{"formula": "MgGa2GeN4", "sg": "I-42m", "case": "(100) surface, 6.9 Å film", "xc": "PBEsol", "computed bandgap energy [eV]": 0.00}
{"formula": "ScTa2Ga4", "sg": "I4/mmm", "xc": "MACE-MPA-0 (machine-learned potential)", "formation enthalpy [eV/atom]": -0.35}
{"formula": "vanadium molybdenum chromium nitride VMo2CrN4", "sg": "P3m1", "case": "point defect Ti_V, 1 in 4", "xc": "r2SCAN", "remark": "doubtful: it includes the strain energy of another functional's geometry", "substitution energy [eV]": -1.07}
{"formula": "Ba4Ag3Cu intermetallic", "sg": "Pmm2", "case": "neutral point defect C_i, 32-atom cell, from the pure elements", "xc": "HSE06", "remark": "doubtful: it includes the strain energy of another functional's geometry", "E_form [eV]": 2.10}
{"formula": "In3Al3P4As2", "sg": "P3m1", "case": "neutral point defect V_P (site 3 of 4), 36-atom cell", "xc": "PBEsol", "remark": "doubtful: the moment doesn't fit the electron count, so bands are partly filled on this k-mesh", "net spin magnetization integrated over the cell [μ_B]": 0.875, "highest spin magnetic moment among all atomic sites [μ_B]": 0.068}
{"formula": "Si5C3", "sg": "I-42m", "case": "neutral point defect V_Si (3-fold site), 40-atom cell", "xc": "HSE06", "remark": "doubtful: a label or description may not fit the structure that was computed", "computed maximum gap around the Fermi energy [eV]": 0.712, "computed HOMO-LUMO energy gap ΔEHL [eV]": 0.435}
{"formula": "tantalum nickel telluride TaNi2Te3", "sg": "P21/m", "case": "nanosheet, 1 layer", "xc": "rVV10", "work function Φ [eV]": 4.62}
{"formula": "palladium telluride PdTe2", "sg": "P-3m1", "case": "point defect Ga_Pd, 1 in 9", "xc": "MS-PBEl", "remark": "doubtful: it includes the strain energy of another functional's geometry", "substitution energy [eV]": 0.93}
{"formula": "barium cobalt nitride Ba2CoN2", "case": "thin film exposing the (001) face, about 13 Å thick (on the ordered crystal's own axes), with P for the outermost N", "xc": "LDA", "work function Φ [eV]": 1.68}
{"formula": "ZrTiTa2N4", "sg": "Pmm2", "case": "Hf substituting for Ti, 1 in 4", "xc": "r2SCAN", "substitution energy [eV]": -0.11}
{"formula": "Hf5Te4", "sg": "I4/m", "case": "(101) surface, 7.0 Å film", "xc": "r2SCAN", "D(E) averaged from about 0.2 eV below to about 0.2 eV above EF [states/eV per atom]": 0.691}
{"formula": "rubidium platinum hydride Rb2PtH6", "sg": "Fm-3m", "case": "(110) surface plane, 8.9 Å film", "xc": "TPSS", "remark": "doubtful: it includes the strain energy of another functional's geometry", "surface energy per unit area [J m⁻²]": 0.17}
{"formula": "Pd2MnTe4", "sg": "I41/amd", "xc": "HSE06", "D(E) averaged from about 0.4 eV below to about 0.4 eV above EF [states/eV per atom]": 0.502, "spin polarisation in the vicinity of the Fermi level [%]": -18.26, "highest spin magnetic moment among all atomic sites [μ_B]": 4.462}
{"formula": "iron hafnium fluoride Fe2HfF8", "sg": "I-42m", "case": "(110) surface plane, 10.4 Å film", "xc": "HISS", "E_vac − E_VBM [eV]": 8.34}
{"formula": "ordered Hf0.5Zr0.25Ti0.25S2", "sg": "P3m1", "case": "neutral point defect V_Hf (site 1 of 2), 36-atom cell, from the pure elements", "xc": "r2SCAN+D3(BJ)", "E_form [eV]": 8.03}
{"formula": "Mg2Sn5", "sg": "P4/mbm", "case": "Pb substituting for Sn (site 1 of 2), 10% Pb", "xc": "r2SCAN", "lattice parameter along the a axis [angstrom]": 10.50, "lattice constant c [angstrom]": 3.285, "relative variation of the volume per atom [%]": 1.682}